Relaxed structures from a DFT study of the gas-phase ligand exchange YCl3 + SiH(CH3)3 → YHCl2 + SiCl(CH3)3

They can include metastable forms and fragments. Learned potentials proposed many of the starting structures.

The reactants' complex (3 C, 3 Cl, 10 H, 1 Si and 1 Y atoms, singlet), relaxed in ωB97X-D3(BJ):
18
pbc="F F F"
Y 1.4 2.158 0.049
Cl 3.076 1.752 1.788
Cl 1.917 1.664 -2.302
Cl 0.214 4.276 0.421
C -0.507 -1.578 1.57
H -1.555 -1.913 1.507
H -0.396 -0.961 2.475
H 0.129 -2.468 1.687
Si -0.028 -0.628 0.047
H 1.393 -0.166 0.253
C -0.124 -1.576 -1.541
H -1.159 -1.893 -1.742
H 0.224 -0.952 -2.378
H 0.508 -2.477 -1.496
C -1.054 0.956 -0.061
H -0.905 1.552 -0.981
H -1.03 1.625 0.82
H -2.105 0.629 -0.115
